| crystal | functional | remark | result |
|---|---|---|---|
| interstitial ruthenium within the layer of free-standing single-layer 2H-WS2 | HSE06 | the same atoms are lower as another defect; a hybrid suits the metal reservoir poorly; not checked against measurements | neutral formation energy referenced to hcp Ru 5.62 eV |
| Fe_Zr in free-standing monolayer 1T-ZrSe2 | rev-vdW-DF2 | depends on the cell's size; not checked against measurements | formation energy when neutral (from bcc Fe and hcp Zr) 4.65 eV |
| an adatom of Ti on free-standing monolayer WSe2 (2H) under 2% biaxial compression | rev-vdW-DF2 | the same atoms are lower as another defect; not checked against measurements | neutral formation energy referenced to hcp Ti 3.63 eV |
| Zr adatom defect in free-standing monolayer MoTe2 (2H phase) | r²SCAN+rVV10 | the same atoms are lower as another defect; not checked against measurements | neutral formation energy referenced to hcp Zr 3.80 eV |
| adjacent Re_Mo–O_Se complex in free-standing monolayer 2H-MoSe2 | r²SCAN+rVV10 | not checked against measurements | formation energy when neutral (from hcp Re, O2 gas, bcc Mo and solid Se) 0.41 eV |